Calculated properties

PBE0-D3(BJ)//ωB97X-D3(BJ) predicts that gaseous Mo((CH3)3CNH)Br3 (remark: the singlet is spin-contaminated, so the true gap may be twice this) has an energy of the singlet relative to the triplet of 30.7 kJ/mol.
ωB97M-V//ωB97X-D3(BJ) predicts that gaseous Mo(CH3O)3Cl (remark: the singlet is spin-contaminated, so the true gap may be twice this) has an energy of the singlet relative to the triplet of 37.6 kJ/mol.
ωB97M-V//PBE0-D3(BJ) predicts that gaseous IrCl3 has an energy of the singlet relative to the triplet of 21.8 kJ/mol.
PBE0-D3(BJ)//ωB97X-D3(BJ) predicts that gaseous Ru(SiHCl2)Cl3 has an energy of the singlet relative to the triplet of 4.4 kJ/mol.